Calculated properties

When the (110) surface of Ti2CrZn in P4/mmm (8.7 Å film) is calculated with PBEsol, the near-Fermi-level density of states (DOS, window half-width ≈ 0.2 eV) is 1.302 states/eV per atom.